Simulation summary

Calculations on a pair made of a hydrogen interstitial and hafnium-site tin in m-hafnium oxide (net spin 1 μB at charge 0 and 0 μB at charge -1, in a metastable form at charge -1) with r2SCAN (remark: one charge is never the lowest (negative U); the host also self-traps holes; such energies were too low in their lab check) yield a vertical transition energy for radiative hole capture, initial charge state -1 of 2.23 eV and a vertical excitation energy from the VBM to the defect level, initial charge state 0 of 4.35 eV. With HISS, we obtain for magnesium-site rhenium in MgO (magnesium oxide) (net spin 3 μB at charge +2 and 2 μB at charge +1) (remark: such values missed their lab check) a vertical PL energy, conduction band electron captured by the defect at q = +2 of 2.32 eV, a vertical electron photoionization energy of the defect in charge state +1 of 4.89 eV, a vertical transition energy for radiative hole capture, initial charge state +1 of 2.92 eV and a vertical excitation energy from the VBM to the defect level, initial charge state +2 of 5.49 eV. Calculations on Be on Ga's site next to a vacancy of O in β-Ga2O3 [C2/m] (on the Ga site with 6 O neighbours at a mean 2.00 Å and the O site with 3 Ga neighbours at a mean 1.87 Å, net spin 1 μB at charge 0 and 0 μB at charge -1, in a metastable form at charge 0) with DD-r2SCAN (remark: one charge is never the lowest (negative U); such values missed their lab check) yield a vertical PL energy, conduction band electron captured by the defect at q = 0 of 0.87 eV and a vertical electron photoionization energy of the defect in charge state -1 of 3.76 eV. Calculations on oxygen-site arsenic in α-alumina [R-3c] (net spin 0 μB at charge +3 and 1 μB at charge +2, in a metastable form at charge +3) with HISS (remark: it has rearranged away from the named sites; one charge is never the lowest (negative U); such values missed their lab check) yield a vertical PL energy, conduction band electron captured by the defect at q = +3 of 3.32 eV, a vertical electron photoionization energy of the defect in charge state +2 of 8.00 eV, a vertical transition energy for radiative hole capture, initial charge state +2 of 1.45 eV and a vertical excitation energy from the VBM to the defect level, initial charge state +3 of 6.12 eV. Calculations on C on Si's site next to Cl on C's site in 4H-SiC [P63mc] (on the hexagonal site of C and the quasi-cubic site of Si, net spin 0 μB at charge +3 and 1 μB at charge +2, in a metastable form at charge +2) with HSE06 (remark: such energies were too low in their lab check) yield a vertical PL energy, conduction band electron captured by the defect at q = +3 of 1.83 eV, a vertical electron photoionization energy of the defect in charge state +2 of 2.58 eV, a vertical transition energy for radiative hole capture, initial charge state +2 of 0.56 eV and a vertical excitation energy from the VBM to the defect level, initial charge state +3 of 1.31 eV. Calculations on zirconium-site tin in monoclinic zirconia [P2_1/c] (net spin 1 μB at charge +1 and 0 μB at charge 0) with HISS (remark: such values missed their lab check) yield a vertical PL energy, conduction band electron captured by the defect at q = +1 of 3.93 eV. With DD-r2SCAN, we obtain for a pair made of the nitrogen self-interstitial and gallium-site iron in GaN (gallium nitride) (net spin 4 μB at charge 0 and 3 μB at charge -1) (remark: such values missed their lab check) a vertical PL energy, conduction band electron captured by the defect at q = 0 of 0.28 eV, a vertical electron photoionization energy of the defect in charge state -1 of 1.25 eV, a vertical transition energy for radiative hole capture, initial charge state -1 of 2.44 eV and a vertical excitation energy from the VBM to the defect level, initial charge state 0 of 3.41 eV. With r2SCAN, we obtain for a vacancy of O next to a vacancy of O in HfZrO4 [Pc] (on the O site with 2 Hf + 2 Zr neighbours at a mean 2.19 Å and the O site with 2 Hf + 2 Zr neighbours at a mean 2.19 Å, net spin 1 μB at charge +1 and 0 μB at charge 0, in a metastable form at charge +1) (remark: the host also self-traps holes; such energies were too low in their lab check) a vertical transition energy for radiative hole capture, initial charge state 0 of 2.40 eV and a vertical excitation energy from the VBM to the defect level, initial charge state +1 of 3.85 eV. Calculations on a pair made of an arsenic vacancy and arsenic-site silicon in GaAs (gallium arsenide) (net spin 1 μB at charge +1 and 0 μB at charge 0) with r2SCAN (remark: one charge is never the lowest (negative U); one charge would lose its carrier to a band; such energies were too low in their lab check) yield a vertical PL energy, conduction band electron captured by the defect at q = +1 of 0.46 eV and a vertical excitation energy from the VBM to the defect level, initial charge state +1 of 0.50 eV. Calculations on a pair made of a silicon vacancy and silicon-site zirconium in quartz (silica) [P3_221] (net spin 1 μB at charge +1 and 0 μB at charge 0) with DD-r2SCAN (remark: such values missed their lab check) yield a vertical PL energy, conduction band electron captured by the defect at q = +1 of 5.61 eV, a vertical electron photoionization energy of the defect in charge state 0 of 9.67 eV, a vertical transition energy for radiative hole capture, initial charge state 0 of 0.91 eV and a vertical excitation energy from the VBM to the defect level, initial charge state +1 of 4.97 eV. With DD-r2SCAN, we obtain for sulfur-site carbon in 2H-tungsten disulfide (net spin 0 μB at charge 0 and 1 μB at charge -1) (remark: such values missed their lab check) a vertical PL energy, conduction band electron captured by the defect at q = 0 of 0.93 eV, a vertical electron photoionization energy of the defect in charge state -1 of 1.10 eV, a vertical transition energy for radiative hole capture, initial charge state -1 of 0.41 eV and a vertical excitation energy from the VBM to the defect level, initial charge state 0 of 0.58 eV. With r2SCAN, we obtain for sulfur-site nitrogen in molybdenite (molybdenum disulfide) [P6_3/mmc] (net spin 1 μB at charge 0 and 0 μB at charge -1) (remark: depends on the cell's size; such energies were too low in their lab check) a vertical PL energy, conduction band electron captured by the defect at q = 0 of 0.85 eV, a vertical electron photoionization energy of the defect in charge state -1 of 0.88 eV, a vertical transition energy for radiative hole capture, initial charge state -1 of 0.11 eV and a vertical excitation energy from the VBM to the defect level, initial charge state 0 of 0.14 eV. Calculations on titanium-site mercury in rutile titanium dioxide [P4_2/mnm] (net spin 1 μB at charge -1 and 0 μB at charge -2) with DD-r2SCAN (remark: one charge is never the lowest (negative U); depends on the cell's size; such values missed their lab check) yield a vertical PL energy, conduction band electron captured by the defect at q = -1 of 1.74 eV and a vertical electron photoionization energy of the defect in charge state -2 of 3.46 eV. With DD-r2SCAN, we obtain for a pair made of a carbon interstitial and bismuth on a lattice site in Si (silicon) (net spin 1 μB at charge 0 and 0 μB at charge -1) (remark: such values missed their lab check) a vertical PL energy, conduction band electron captured by the defect at q = 0 of 0.26 eV, a vertical electron photoionization energy of the defect in charge state -1 of 0.45 eV, a vertical transition energy for radiative hole capture, initial charge state -1 of 0.70 eV and a vertical excitation energy from the VBM to the defect level, initial charge state 0 of 0.89 eV. Calculations on boron-site manganese in cubic boron arsenide (net spin 4 μB at charge 0 and 5 μB at charge -1) with HSE06 (remark: such energies were too low in their lab check) yield a vertical PL energy, conduction band electron captured by the defect at q = 0 of 1.24 eV, a vertical electron photoionization energy of the defect in charge state -1 of 1.43 eV, a vertical transition energy for radiative hole capture, initial charge state -1 of 0.40 eV and a vertical excitation energy from the VBM to the defect level, initial charge state 0 of 0.58 eV. Calculations on fluorine-site oxygen in cubic calcium fluoride (net spin 1 μB at charge +2 and 0 μB at charge +1) with DD-r2SCAN (remark: such values missed their lab check) yield a vertical PL energy, conduction band electron captured by the defect at q = +2 of 7.33 eV, a vertical electron photoionization energy of the defect in charge state +1 of 11.94 eV, a vertical transition energy for radiative hole capture, initial charge state +1 of 0.82 eV and a vertical excitation energy from the VBM to the defect level, initial charge state +2 of 5.44 eV. Calculations on Os on Zn's site in wurtzite ZnO [P63mc] (net spin 1 μB at charge +3 and 0 μB at charge +2) with HSE06 (remark: such energies were too low in their lab check) yield a vertical PL energy, conduction band electron captured by the defect at q = +3 of 0.68 eV, a vertical electron photoionization energy of the defect in charge state +2 of 2.39 eV, a vertical transition energy for radiative hole capture, initial charge state +2 of 0.16 eV and a vertical excitation energy from the VBM to the defect level, initial charge state +3 of 1.86 eV. Calculations on tin-site silver in rutile tin dioxide [P4_2/mnm] (net spin 0 μB at charge +1 and 1 μB at charge 0) with HSE06 (remark: such energies were too low in their lab check) yield a vertical PL energy, conduction band electron captured by the defect at q = +1 of 1.10 eV, a vertical electron photoionization energy of the defect in charge state 0 of 2.82 eV and a vertical excitation energy from the VBM to the defect level, initial charge state +1 of 1.77 eV. With DD-r2SCAN, we obtain for yttrium-site copper in C-type yttrium oxide (on the Y site with 6 O neighbours at a mean 2.28 Å, net spin 1 μB at charge +1 and 2 μB at charge 0, in a metastable form at charge +1) (remark: may be a broken-symmetry spin state; such values missed their lab check) a vertical PL energy, conduction band electron captured by the defect at q = +1 of 4.35 eV and a vertical electron photoionization energy of the defect in charge state 0 of 6.66 eV. Calculations on lanthanum-site cobalt in A-type lanthanum oxide (net spin 6 μB at charge +2 and 5 μB at charge +1) with r2SCAN (remark: the same atoms are lower as another defect; the spin is unsure; one charge would lose its carrier to a band; such energies were too low in their lab check) yield a vertical PL energy, conduction band electron captured by the defect at q = +2 of 3.40 eV. With r2SCAN, we obtain for Hg on Ti's site in tetragonal SrTiO3 [I4/mcm] (net spin 1 μB at charge +1 and 0 μB at charge 0, in a metastable form at charge +1) (remark: one charge is never the lowest (negative U); depends on the cell's size; may include a distortion of the host itself; such energies were too low in their lab check) a vertical PL energy, conduction band electron captured by the defect at q = +1 of 0.70 eV and a vertical excitation energy from the VBM to the defect level, initial charge state +1 of 1.61 eV. With HSE06, we obtain for sulfur-site phosphorus in cubic zinc sulfide (net spin 1 μB at charge 0 and 0 μB at charge -1) (remark: such energies were too low in their lab check) a vertical PL energy, conduction band electron captured by the defect at q = 0 of 2.01 eV, a vertical electron photoionization energy of the defect in charge state -1 of 2.93 eV, a vertical transition energy for radiative hole capture, initial charge state -1 of 0.45 eV and a vertical excitation energy from the VBM to the defect level, initial charge state 0 of 1.37 eV. With HISS, we obtain for germanium-site phosphorus in α-quartz germanium dioxide (net spin 1 μB at charge 0 and 0 μB at charge -1) (remark: one charge is never the lowest (negative U); such values missed their lab check) a vertical PL energy, conduction band electron captured by the defect at q = 0 of 0.41 eV, a vertical electron photoionization energy of the defect in charge state -1 of 3.23 eV, a vertical transition energy for radiative hole capture, initial charge state -1 of 3.68 eV and a vertical excitation energy from the VBM to the defect level, initial charge state 0 of 6.50 eV. Calculations on cadmium-site silver in CdTe (cadmium telluride) (net spin 1 μB at charge 0 and 0 μB at charge -1) with r2SCAN (remark: depends on the cell's size; such energies were too low in their lab check) yield a vertical PL energy, conduction band electron captured by the defect at q = 0 of 0.98 eV, a vertical electron photoionization energy of the defect in charge state -1 of 1.09 eV, a vertical transition energy for radiative hole capture, initial charge state -1 of 0.08 eV and a vertical excitation energy from the VBM to the defect level, initial charge state 0 of 0.19 eV. Calculations on boron-site chromium in c-boron nitride (net spin 3 μB at charge 0 and 4 μB at charge -1) with HISS (remark: such values missed their lab check) yield a vertical PL energy, conduction band electron captured by the defect at q = 0 of 1.41 eV, a vertical electron photoionization energy of the defect in charge state -1 of 2.63 eV, a vertical transition energy for radiative hole capture, initial charge state -1 of 4.02 eV and a vertical excitation energy from the VBM to the defect level, initial charge state 0 of 5.25 eV. Calculations on a pair made of an oxygen vacancy and oxygen-site nitrogen in cubic indium oxide (net spin 1 μB at charge +2 and 0 μB at charge +1, in a metastable form at charge +1) with DD-r2SCAN (remark: one charge is never the lowest (negative U); such values missed their lab check) yield a vertical PL energy, conduction band electron captured by the defect at q = +2 of 0.62 eV and a vertical electron photoionization energy of the defect in charge state +1 of 2.75 eV. With r2SCAN, we obtain for Si on Hf's site in HfSiO4 [I41/amd] (net spin 1 μB at charge +1 and 0 μB at charge 0) (remark: the same atoms are lower as another defect; such energies were too low in their lab check) a vertical PL energy, conduction band electron captured by the defect at q = +1 of 5.24 eV and a vertical excitation energy from the VBM to the defect level, initial charge state +1 of 0.75 eV. Calculations on copper-site magnesium in cuprite (cuprous oxide) (net spin 1 μB at charge 0 and 0 μB at charge -1, in a metastable form at charge 0) with HISS (remark: such values missed their lab check) yield a vertical PL energy, conduction band electron captured by the defect at q = 0 of 0.44 eV, a vertical electron photoionization energy of the defect in charge state -1 of 0.97 eV, a vertical transition energy for radiative hole capture, initial charge state -1 of 1.89 eV and a vertical excitation energy from the VBM to the defect level, initial charge state 0 of 2.41 eV. With DD-r2SCAN, we obtain for aluminum-site sodium in AlN (aluminum nitride) (net spin 2 μB at charge 0 and 1 μB at charge -1, in a metastable form at charge -1) (remark: such values missed their lab check) a vertical PL energy, conduction band electron captured by the defect at q = 0 of 3.89 eV, a vertical electron photoionization energy of the defect in charge state -1 of 5.49 eV, a vertical transition energy for radiative hole capture, initial charge state -1 of 1.15 eV and a vertical excitation energy from the VBM to the defect level, initial charge state 0 of 2.76 eV.